Calculated properties

gaseous MnS⁺ (quintet, cation of: manganese monosulfide) was studied in ωB97X-D3(BJ), where its zero-point energy equals 0.027 eV and its harmonic wavenumber equals 438 cm-1.
initially bare Cu(110), after adsorbing 16.7 Cl per nm² (0.72 nm² cell) was studied in r²SCAN+rVV10 (remark: a rebuilt layer, which a real surface needn't reach), where its number of broken back bonds in the cell equals 34.
Within HSE06 on r²SCAN geometries, an O atom (bonded to 1 In and 3 Zn at 1.96 to 2.24 Å) in amorphous In-Ga-Zn oxide (In:Ga:Zn = 1:1:4) (defect-free, quenched sample 3) (remark: such values missed their lab check; a learned potential made the glass) is found to have a quadrupole coupling C_Q of ¹⁷O of -2.33 MHz.
Within transition-state theory on r²SCAN+rVV10, the reaction Hf(OtBu)4 → Hf(OtBu)3* + OtBu* (Hf(OtBu)4 = tetrakis(tert-butoxo)hafnium) at a full inhibitor layer of butanethiol (bound by BuSH → C4H9S* + ½ H2; 5.7 per nm²), less one molecule per cell, on Ru (0001), bare (cell footprint 1.57 nm², gas pressure set to 10 Pa) (remark: not checked against measurements; from a constrained structure, not a true saddle; the final products' energy is unknown; the inhibitors move aside, over an unknown barrier; with estimated vibrations) is found to have a log10 of the net rate per site in s⁻¹, ignoring competing reactions (150 °C) of -76.2, a log10 of the net rate per site in s⁻¹, ignoring competing reactions (250 °C) of -62.7 and a log10 of the net rate per site in s⁻¹, ignoring competing reactions (350 °C) of -53.4.
Within r2SCAN meta-GGA, ruthenium aluminide (Pm-3m) (under [110] uniaxial tensile stress) (remark: run without spin, though a magnetic state lies lower at the highest stress; past the first instability in r2SCAN) is found to have a transverse strain (perpendicular to the load and to [001], at 17.5% tensile strain) of -2.6 %, a transverse strain (perpendicular to the load and to [001], at 20% tensile strain) of -2.9 %, a transverse strain (perpendicular to the load and to [001], at 22.5% tensile strain) of -3.2 %, a transverse strain (perpendicular to the load and to [001], at 25% tensile strain) of -3.5 %, a transverse strain (perpendicular to the load and to [001], at 27.5% tensile strain) of -3.7 % and a transverse strain (perpendicular to the load and to [001], at 30% tensile strain) of -3.9 %.
An O atom (bonded to 1 In, 1 Ga and 2 Zn; 2.99 Å from the defect) at interstitial H (charge -1; as H on metal; nearest metals Ga at 1.6 Å, Zn at 2.1 Å, In at 2.7 Å, Zn at 3.2 Å and Ga at 3.3 Å) in amorphous In-Ga-Zn oxide (In:Ga:Zn = 1:3:6) was studied in LAK on r²SCAN geometries (remark: such values missed their lab check; a learned potential made the glass; usually not the lowest form at this charge; includes a lasting rearrangement of the glass), where its quadrupole coupling C_Q of ¹⁷O equals -3.26 MHz.
Within HISS, a single Cl-for-O substitution in an amorphous oxide with cation composition In:Ga:Zn = 3:1:1 (O site, pre-defect nearest-neighbor distances 1.96 Å (Zn), 2.06 Å (Zn), 2.08 Å (In), 2.14 Å (Zn)) (remark: a learned potential made the glass; not checked against measurements; one site in one model) is found to have a reaction energy of filling the O vacancy (negative if favourable) (from ½Cl2, charge 0 when empty and +1 when filled, Fermi level at the conduction band minimum) of -2.13 eV and a reaction energy of filling the O vacancy (negative if favourable) (from ½Cl2, charge +2 when empty and +1 when filled, Fermi level at the conduction band minimum) of -2.50 eV.
Within HSE06 on r²SCAN geometries, an O atom (bonded to 2 Ga and 2 Zn; 2.83 Å from the defect) at interstitial H (charge -1; as H on metal; nearest metals Zn at 1.7 Å, Ga at 1.8 Å, Zn at 2.7 Å, Ga at 2.9 Å and Zn at 3.0 Å) in InGaZnO4 in the amorphous state (remark: such values missed their lab check; a learned potential made the glass; usually not the lowest form at this charge) is found to have a quadrupole coupling C_Q of ¹⁷O of 4.41 MHz.